Computed values

1. the reaction Al(C2H5)3* → Al(C2H5)2* + C2H5* on Al-terminated Al3Ta(110) precovered with 2.9 N(CH3)2 per nm², 1.4 nm² cell: r²SCAN+rVV10//rev-vdW-DF2 (remark: the same calculation in rev-vdW-DF2 missed its lab check on clean surfaces' barriers; the layer rearranges into a higher form than its reference, and a lower one may exist; any barrier to entering the layer is left out) saddle-point energy with respect to the gaseous reactant -0.62 eV
2. InGaZnO4 (space group P2/m), Li on Zn's site next to W on In's site, Ga and Zn ordered in rows, charge +1, spin 1/2, on the In site with 6 O at a mean 2.19 Å, about C1 symmetry, nucleus: O with 1 W at 2.04 Å, 1 Zn at 2.05 Å and 2 In at 2.19 to 2.24 Å, 2.04 Å from the atom with the most spin: HSE06 (remark: sensitive to the k-mesh) isotropic hyperfine parameter a for ¹⁷O -5.03 MHz, ¹⁷O anisotropic HFCC A_aniso (A∥ = A_iso + 2A_aniso) -4.90 MHz, ¹⁷O C_Q -1.12 MHz, η_EFG 0.25, spin density integrated over the atom's Voronoi cell 0.043 electrons, s-projected spin magnetization within the atom's PAW sphere 0.001 electrons
3. gaseous YCl3(py), name: trichloro(pyridine)yttrium: binary-encounter-Bethe (BEB) theory on Hartree-Fock orbitals with an ωB97M-V threshold (remark: not checked against measurements) 100 eV total electron ionisation (EI) cross-section 23.5 Å², 200 eV total electron ionisation (EI) cross-section 18.6 Å², 500 eV total electron ionisation (EI) cross-section 10.8 Å², 1000 eV total electron ionisation (EI) cross-section 6.56 Å²
4. H-covered Nb(110) at a coverage of 4.3 H atoms/nm², starting from the clean surface, in-plane supercell area: 0.92 nm2: RPBE//r²SCAN+rVV10 (remark: r2SCAN+rVV10 missed its lab check on level shifts) φ 4.29 eV, ΔΦ relative to the unmodified surface -0.10 eV
5. zinc-blende GaP (space group F-43m), Si on Ga's site next to Te on P's site, charge +1, spin 1/2, about C3v symmetry, nucleus: P with 4 Ga at 2.36 to 2.37 Å, 5.88 Å from the atom with the most spin, mean of 6 alike: DD-PBE0 on HSE06 geometries (remark: this charge is never the stable one; rough, as it's sensitive to the k-mesh; the isotropic part lacks core polarization) isotropic ³¹P hyperfine coupling constant 18.3 MHz, dipolar ³¹P hyperfine coupling T (A∥ = A_iso + 2T) 1.08 MHz
6. amorphous In-Ga-Zn oxide (In:Ga:Zn = 2:3:1), In atom (neighbours O at 2.07, 2.12, 2.20 and 2.23 Å; H at 1.78 Å; nearest metal Ga at 3.02 Å; 1.78 Å from the defect) at an O vacancy with one H 2.6 Å away (charge -1; as H on metal; the missing O was bonded to 3 In; the metals nearest to the vacant site are In at 1.5 Å, In at 2.0 Å, In at 2.3 Å, Ga at 3.1 Å and Zn at 3.2 Å): LAK ΔSCF on r²SCAN geometries (remark: not checked against measurements; a learned potential made the glass; metals trap two of the electrons, and in HSE06 such forms are almost never as stable as charge +1; without the cell's charged background, about 0.2 eV higher per unit of positive charge) In 3d core-level shift (CLS) from the mean In binding energy in the pristine film -0.53 eV
7. layered hexagonal GaN co-doped with 16.7 cat% Mg and 16.7 cat% Ti, held flat, lattice-matched in plane to wurtzite (0001), biaxially strained by 0%, one SQS supercell (Ga32Mg8Ti8N48): r²SCAN+rVV10 Ga effective coordination number 3.2, mean bond length of gallium atoms 1.863 Å, Mg effective coordination number 3.6, mean bond length of magnesium atoms 1.980 Å, Ti effective coordination number 3.7, mean bond length of titanium atoms 1.897 Å
8. near-interfacial As vacancy in the Al2O3/GaAs(001) heterostructure (Ga-terminated substrate), distance into GaAs from interface 1 of 7.6 Å, interface 1 being the upper (001) face of GaAs with cation termination, against Al2O3, neighbours 4 Ga: HSE06 (remark: one site in one model; a metastable level; this method missed its lab check) Fermi level position above the GaAs VBM where the stable charge state changes between +3 and +2 0.03 eV, depth of the (+3/+2) level below the GaAs conduction band minimum 1.22 eV, (+3/+2) charge transition level above the VBM of amorphous Al2O3 2.76 eV, E_CBM(a-Al2O3) − ε(+3/+2) 2.68 eV, Fermi level position above the GaAs VBM where the stable charge state changes between +1 and 0 0.74 eV, depth of the (+1/0) level below the GaAs conduction band minimum 0.51 eV